Simulation summary

formula	space group	system	functional	calculated width of the largest electronic gap close to E_F [eV]	calculated HOMO-LUMO gap [eV]
Sn2Ge3SiN8	R3m	neutral tin on the germanium site, 28-atom cell	HSE06 hybrid DFT	2.705	2.705